{"formula": "Mg3YLu2Co2Au", "sg": "No. 38", "xc": "PBEsol", "volume [A^3/atom]": 19.4}
{"formula": "C10H12P2", "sg": "No. 2", "xc": "r²SCAN+D3(BJ)", "lowest ω_opt(Γ) (< 0 if imaginary) [cm-1]": 44.75}
{"formula": "MgNi6As4", "sg": "No. 187", "xc": "HSE06", "N(E) within ~0.4 eV of E_F [states/eV per atom]": 0.352}
{"formula": "Ag2CdSiS2Se2", "sg": "No. 5", "case": "-1.6% uniaxial strain parallel to [010]", "xc": "r²SCAN", "volume [A^3/atom]": 23.8}
{"formula": "COTe", "sg": "R3m", "case": "at 1 GPa", "xc": "rVV10", "hole conductivity effective mass (directional harmonic mean) [m_e]": 1.223}
{"formula": "IrPd5Si3", "sg": "No. 119", "xc": "r²SCAN", "E_f [eV atom⁻¹]": -0.66}
{"formula": "Hg2Mg4S3Se3", "sg": "No. 156", "xc": "PBEsol", "effective mass of electrons [m_e]": 0.12}
{"formula": "Ca2IrZnC", "sg": "P4/mmm", "case": "at 5 GPa", "xc": "SCAN", "N(E) within ~0.2 eV of E_F [states/eV per atom]": 0.424}
{"formula": "bromine (Br)", "sg": "No. 12", "case": "external pressure of 6 GPa", "xc": "r²SCAN+D3(BJ)", "distance from Br to its farthest first-shell neighbor [Å]": 2.340, "relative change in volume ΔV/V_0 [%]": -24.27}
{"formula": "Ag2Cu5", "sg": "I4/mmm", "xc": "HSE06", "N(E) within ~0.2 eV of E_F [states/eV per atom]": 0.234}
{"formula": "HfSi4C3Ge2", "sg": "No. 44", "xc": "LDA", "volume [A^3/atom]": 14.4}
{"formula": "Nb2Se", "sg": "No. 129", "case": "+2% equibiaxial strain in (001)", "xc": "SOGGA", "N(E) within ~0.2 eV of E_F [states/eV per atom]": 0.603}